First-principles data

| compound | space group | case | functional | remark | result |
|---|---|---|---|---|---|
| Mg-Si co-doped wurtzite AlN with 25% Mg and 25% Si on the cation sites | - | stress-free, one quasi-random Al24Mg12Si12N48 cell | LDA | not checked against measurements | a 3.108 Å; c lattice parameter 4.951 Å |
| aqueous Ge(OH)3-OGe(OH)3 + HBr reaction (Ge–O cleavage, GeO2 cluster model) | - | 3 further explicit waters, etchant at 1 mol/L, its parts already together, associative path | r²SCAN-D4/SMD//B3LYP-D4 | this method missed its lab check | Gibbs free energy of the reactant complex relative to the separated reactants at 25 °C -4.5 kJ mol⁻¹; ΔG‡(TS1) vs. separated reactants (Ge–Br formation, 25 °C) 28.8 kJ mol⁻¹; Gibbs energy change from the separated reactants to the first intermediate (adduct) at 25 °C 16.7 kJ mol⁻¹; Gibbs energy ΔG of the 2nd intermediate (addition complex) relative to the infinitely separated reactants at 25 °C 17.7 kJ mol⁻¹; G(TS3, Ge-O breaking) − ΣG(isolated reactants) at 25 °C 35.5 kJ mol⁻¹; Gibbs free energy of the product complex relative to the separated reactants at 25 °C 17.0 kJ mol⁻¹ |
| second intermediate in the aqueous cleavage of the Si-Sb bond of SiH2(OH)-SbH2 (a cluster model of antimony-doped silicon) by F⁻ | - | 3 further explicit waters, etchant at 1 mol/L, associative path; at this point: with the bond broken and a new group on the center | ωB97M-V/SMD//B3LYP-D4 | - | IAO charge on the central Si atom 1.44 e; IAO partial charge of the leaving antimony atom -0.59 e; Wiberg index of the Si–F bond just formed 0.60 |
| thermal ALD of iridium on Ir(211) from (1,5-cyclooctadiene)(cyclopentadienyl)iridium and N2H4 | - | doses: 10 Pa for 2 s then 100 Pa for 10 s, with 5 s purges, cod: 1,5-cyclooctadiene | a mean-field microkinetic model on r²SCAN+rVV10//rev-vdW-DF2 (worse than guessing on published processes) | this model missed its lab check; every site acts as a step edge in the model; the model has no sink for the precursor's carbon, so any that stays limits growth; no sign that the precursor is stable | maximum ALD window temperature in a 50–400 °C scan 400 °C |
| SrNi3Ge2 | #194 | r2SCAN structure | r²SCAN + Boltzmann transport with a constant mean free path | this method missed its lab check; so anisotropic that a polycrystal's value can lie far from the mean | apparent carrier concentration from the magnitude of the mean Hall coefficient at 295 K 1.55 ×10²² cm⁻³; Hall mobility per nanometre of carrier mean free path (T = 295 K) 3.04 cm² V⁻¹ s⁻¹ |
| gaseous GeMe2(OH)2 | - | name: dihydroxydimethylgermane | ωB97X-D3(BJ) | - | centre-to-ligand Ge–C distance 1.933 Å; centre-to-ligand Ge–O distance 1.787 Å; angle subtended at Ge by two C atoms 117 deg; smallest C–Ge–O bond angle 104 deg; largest C–Ge–O bond angle 112 deg; angle subtended at Ge by two O atoms 108 deg |
| Hf-doped rutile TiO2 (1 Hf replacing Ti in 8 formula units) | - | (101) film clamped to the lattice of IrO2, space group P-1 | HSE06 on r²SCAN+rVV10 geometries | not checked against measurements; for one orientation of the dopants | theoretical bandgap energy 3.54 eV |
| adsorption structure of TiBr4 on bare, non-hydroxylated m-ZrO2(-111) | - | coverage 0.75 per nm², intact | ωB97M-V//r²SCAN+rVV10 | not checked against measurements | adsorption energy, defined as E(adsorbate/surface) − E(surface) − E(free adsorbate) -3.44 eV |